Calculated properties

HfO₂ [Pca2₁, no. 29], substitutional Al impurity at the Hf site complexed with a substitutional Ta impurity at the Hf site (Al_Hf–Ta_Hf), charge -1, spin 1/2, about C1 symmetry, nucleus: Hf with 7 O at 2.02 to 2.28 Å, 3.42 Å from the atom with the most spin by DD-PBE0 on HSE06 geometries (remark: hardly checked against measurements for such a metal; the electron may be partly the host's own; the isotropic part lacks core polarization) -> isotropic hyperfine coupling constant of ¹⁷⁷Hf 13.1 MHz, ¹⁷⁷Hf dipolar HFC A_dip (A∥ = A_iso + 2A_dip) 0.37 MHz